compound & symmetry & case & method & result & experimental value \\
\hline
mercury telluride & F-43m & - & DFT-PBE & lattice parameter along the a axis 6.645 Å; D_calc 7.429 g/cc; mean NN distance 2.877 Å; min. internuclear distance 2.877 Å & a = 6.463 Å (zincblende, 300 K), density 8.0855 g/cm³ (sphalerite, 298 K, X-ray density) \\
3C-silicon carbide & - & antimony dopant on a carbon site (Sb_C), site fraction 1/27 & DFT-PBEsol & lattice parameter along the a axis 4.416 Å; average distance from the impurity site to the 4 nearest atoms 2.316 Å; relative change in volume per atom 3.976 % & - \\
BiRuO3 & R3c & cadmium dopant on a bismuth site (Cd_Bi), site fraction 1/6 & DFT-PBEsol & lattice parameter along the a axis 5.688 Å; lattice constant c 12.53 Å; average distance from the impurity site to the 6 nearest atoms 2.499 Å; relative change in volume per atom -0.675 % & - \\
CaIn2Si2 & P4mm & - & DFT-PBEsol & lattice parameter along the a axis 4.357 Å; lattice constant c 7.153 Å & - \\
InAlGa2O6 & R3 & Cd substituting for In, 1 in 4 & DFT-PBE & lattice parameter along the a axis 5.135 Å; lattice constant c 13.83 Å; average distance from the impurity site to the 6 nearest atoms 2.271 Å; relative change in volume per atom 0.475 % & - \\
ordered Zr0.5Ti0.5Se2 & P2/m & +2.4% biaxial strain in the (100) plane & PBE+D3(BJ) & lattice parameter along the a axis 5.861 Å; b-axis length 3.700 Å; lattice constant c 6.415 Å & - \\
V4Zn5 & I4/mmm & indium dopant on a zinc site (In_Zn) (8-fold site), x_In = 20% & DFT-PBEsol & lattice parameter along the a axis 8.823 Å; lattice constant c 3.258 Å; average distance from the impurity site to the 8 nearest atoms 2.745 Å; relative change in volume per atom 5.923 % & - \\
K3TaNb2O9 & Amm2 & - & DFT-PBEsol & lattice parameter along the a axis 3.974 Å; b-axis length 16.99 Å; lattice constant c 5.673 Å & - \\
Cu3Zn3P4 & P-43m & sulfur dopant on a phosphorus site (S_P), x_S = 6.25% & DFT-PBE & lattice parameter along the a axis 5.530 Å; average distance from the impurity site to the 6 nearest atoms 2.479 Å; relative change in volume per atom 0.336 % & - \\
Sc2CdS4 & I41/amd & Cu substituting for Cd, 1 in 4 & DFT-PBEsol & lattice parameter along the a axis 7.450 Å; lattice constant c 10.63 Å; average distance from the impurity site to the 4 nearest atoms 2.318 Å; relative change in volume per atom -2.900 % & - \\
Ni4AuCuSn2 & R-3m & - & DFT-PBEsol & lattice parameter along the a axis 4.235 Å; lattice constant c 20.93 Å & - \\
Ba2SnRuO6 & P4/mmm & - & DFT-PBEsol & lattice parameter along the a axis 4.027 Å; lattice constant c 8.260 Å; D_calc 7.319 g/cc; mean NN distance 2.182 Å; average distance from Ru to its 6 nearest neighbors 2.019 Å & - \\
silicon disulfide & P21/c & - & PBE+D3(BJ) & lattice parameter along the a axis 6.162 Å; b-axis length 7.711 Å; lattice constant c 5.825 Å; D_calc 2.281 g/cc; mean NN distance 2.138 Å; ∠(a, c) of the conventional cell 104.0 degrees & SiS2 (orthorhombic, Ibam): density 2.04 g/cm³ \\
chalcopyrite CuGaS2 & I-42d & - & DFT-PBE & lattice parameter along the a axis 5.373 Å; lattice constant c 10.63 Å; D_calc 4.270 g/cc; mean NN distance 2.316 Å; min. internuclear distance 2.314 Å & a = 5.36 Å (298 K), density 4.45 g/cm³ (single crystal) \\
RuPtCu2Al4 & Cmm2 & iron dopant on an aluminum site (Fe_Al) (site 1 of 3), x_Fe = 6.25% & DFT-PBE & lattice parameter along the a axis 5.110 Å; b-axis length 8.221 Å; lattice constant c 5.229 Å; average distance from the impurity site to the 12 nearest atoms 2.705 Å; relative change in volume per atom -0.291 % & - \\
Sc2AlN3 & Immm & - & DFT-PBE & lattice parameter along the a axis 3.085 Å; b-axis length 4.466 Å; lattice constant c 9.237 Å; D_calc 4.147 g/cc; mean NN distance 2.141 Å; min. internuclear distance 2.106 Å & - \\